| formula | space group | case | functional | remark | result |
|---|---|---|---|---|---|
| Nb$_{4}$TiC$_{4}$ | I4/m | neutral Nb-on-Ti antisite defect, calculated in a cell of 36 atoms | r²SCAN | - | electronic density of states near the Fermi level (within about 0.4 eV) 0.408 states/eV per atom |
| Sn$_{2}$MoNbS$_{8}$ | Pmm2 | neutral S monovacancy (next to 1 Nb and 2 Sn), calculated in a cell of 24 atoms | LAK | - | electronic density of states near the Fermi level (within about 0.4 eV) 0.239 states/eV per atom |
| Sc4Li2AlGa3 | Amm2 | - | r²SCAN | - | electronic density of states near the Fermi level (within about 0.4 eV) 0.687 states/eV per atom; alloy formation enthalpy from the P4/mbm parent compounds Sc$_{2}$LiGa$_{2}$ and Sc$_{2}$LiAl$_{2}$ 0.942 meV atom⁻¹ |
| Ga$_{2}$Pd$_{2}$MgCa | P$\bar{3}$m1 | substitutional Au on the Pd site, site fraction 1/12 | r2SCAN+SOC | - | electronic density of states near the Fermi level (within about 0.4 eV) 0.396 states/eV per atom |
| CuSrP | P$\bar{6}$m2 | - | PBEsol+D3 | - | electronic density of states near the Fermi level (within about 0.4 eV) 0.246 states/eV per atom |
| CoTi$_{3}$S$_{6}$ | R$\bar{3}$ | neutral Co-on-S antisite defect, calculated in a cell of 30 atoms | r2SCAN+rVV10 | doubtful: the cells may be in different spin or electronic states, so their differences needn't come from the stated change | electronic density of states near the Fermi level (within about 0.4 eV) 0.441 states/eV per atom |
| BiSnIn | F$\bar{4}$3m | - | r²SCAN | - | electronic density of states near the Fermi level (within about 0.4 eV) 0.414 states/eV per atom |
| Y2RuCoSi2 | P-4m2 | neutral Co-on-Y antisite, 24-atom cell | DFT-LDA | doubtful: the run may have ended in a false, metastable or unconverged electronic or spin state | electronic density of states near the Fermi level (within about 0.4 eV) 0.701 states/eV per atom; net magnetic moment of the simulation cell (spin only) 0.002 μ_B; highest spin moment of any atom 0.003 μ_B |
| TiNiSi4 | C2/m | neutral Ti-on-Ni antisite, 36-atom cell | r²SCAN | - | electronic density of states near the Fermi level (within about 0.4 eV) 0.329 states/eV per atom |
| Ga$_{5}$Ni | I4/mcm | - | vdW-DF3-opt2 | doubtful | electronic density of states near the Fermi level (within about 0.4 eV) 0.275 states/eV per atom |
| AuMn$_{2}$N | R$\bar{3}$m | neutral Mn monovacancy, calculated in a cell of 28 atoms | GGA-PBEsol | - | electronic density of states near the Fermi level (within about 0.4 eV) 0.628 states/eV per atom; electron spin polarization in an energy window around E$_{F}$ -32.15 %; net magnetic moment of the simulation cell (spin only) 27.98 μ_B; highest spin moment of any atom 2.281 μ_B |
| AlCu$_{4}$Y$_{2}$Ge$_{3}$ | P$\bar{4}$m2 | substitutional In on the Al site, site fraction 1/4 | HISS | - | electronic density of states near the Fermi level (within about 0.4 eV) 0.246 states/eV per atom |
| AlTa$_{4}$S$_{8}$ | I$\bar{4}$m2 | - | HSE | - | electronic density of states near the Fermi level (within about 0.4 eV) 0.385 states/eV per atom |
| AlGa$_{6}$Mg | P4/mmm | substitutional Sn on the Ga site (next to 8 Ga and 4 Mg), Sn doping level: 4.17% | r²SCAN | - | electronic density of states near the Fermi level (within about 0.4 eV) 0.343 states/eV per atom |
| Mo$_{5}$Nb$_{2}$Ti | I4/mmm | substitutional vanadium on the Ti site, site fraction 1/4 | GGA-PBEsol | - | electronic density of states near the Fermi level (within about 0.4 eV) 0.719 states/eV per atom |
| BiCuCa | P6$_{3}$mc | - | HSE | - | electronic density of states near the Fermi level (within about 0.4 eV) 0.033 states/eV per atom |
| Pt$_{3}$B | P222$_{1}$ | substitutional Ga on the B site, site fraction 1/8 | vdW-DF2 | - | electronic density of states near the Fermi level (within about 0.4 eV) 0.490 states/eV per atom |
| NiPdK$_{2}$H$_{6}$ | P$\bar{3}$m1 | neutral Ni self-interstitial, calculated in a cell of 30 atoms | GGA-PBEsol | - | electronic density of states near the Fermi level (within about 0.4 eV) 0.133 states/eV per atom |
| Mo$_{2}$W$_{4}$Nb$_{3}$Ta$_{3}$ | I4/mmm | - | BLYP | - | electronic density of states near the Fermi level (within about 0.4 eV) 0.721 states/eV per atom |
| PdPt$_{2}$Ge | Fmmm | - | HSE | - | electronic density of states near the Fermi level (within about 0.4 eV) 0.211 states/eV per atom |
| Cu$_{3}$Li | R$\bar{3}$m | - | HSE | - | electronic density of states near the Fermi level (within about 0.4 eV) 0.238 states/eV per atom |
| In$_{5}$RuLa | P4/mmm | neutral Ru monovacancy, calculated in a cell of 28 atoms | GGA-PBEsol | - | electronic density of states near the Fermi level (within about 0.4 eV) 0.428 states/eV per atom |
| Ru$_{5}$Nb$_{3}$B$_{2}$ | P4/mbm | neutral Nb-on-Ru antisite defect (4-fold site), calculated in a cell of 40 atoms | r²SCAN | - | electronic density of states near the Fermi level (within about 0.4 eV) 0.334 states/eV per atom |
| Cu$_{2}$SrSi$_{2}$ | I4/mmm | - | HSE | - | electronic density of states near the Fermi level (within about 0.4 eV) 0.272 states/eV per atom |
| AlCoIrTi | F$\bar{4}$3m | substitutional Cu on the Ir site, site fraction 1/8 | BEEF-vdW | - | electronic density of states near the Fermi level (within about 0.4 eV) 0.478 states/eV per atom; net magnetic moment of the simulation cell (spin only) 6.069 μ_B; highest spin moment of any atom 1.024 μ_B |
| Y4PtSe2S | P2/m | Hf substituting for Y (next to 2 Pt, 1 S and 3 Se), 1 in 16 | mBEEF | - | electronic density of states near the Fermi level (within about 0.4 eV) 0.520 states/eV per atom |
| Y$_{3}$Ca$_{5}$S$_{8}$ | R$\bar{3}$m | neutral N interstitial defect, calculated in a cell of 32 atoms | DFT-LDA | - | electronic density of states near the Fermi level (within about 0.4 eV) 0.189 states/eV per atom |
| δ′-Ti$_{2}$N | - | substitutional Rh on the Ti site, site fraction 1/20 | r2SCAN+D3(BJ)-ATM | - | electronic density of states near the Fermi level (within about 0.4 eV) 0.545 states/eV per atom |
| SnPd$_{3}$Ni$_{3}$Sr$_{2}$ | P1 | - | r2SCAN+rVV10 | - | electronic density of states near the Fermi level (within about 0.4 eV) 0.679 states/eV per atom; alloy formation enthalpy from the C2/m parent compounds Sr$_{2}$Pd$_{6}$Sn and Sr$_{2}$Ni$_{6}$Sn 15.67 meV atom⁻¹ |
| LaZnAl2Si | I4mm | neutral La vacancy, 25-atom cell | WC | - | electronic density of states near the Fermi level (within about 0.4 eV) 0.422 states/eV per atom |
| Pd5SnTe2 | - | neutral Pd vacancy (10-fold site) in a sheet, 32-atom cell | r²SCAN | - | electronic density of states near the Fermi level (within about 0.4 eV) 0.432 states/eV per atom |
| D024 Pd$_{3}$Zr | - | - | rev-vdW-DF2 | - | electronic density of states near the Fermi level (within about 0.4 eV) 0.205 states/eV per atom |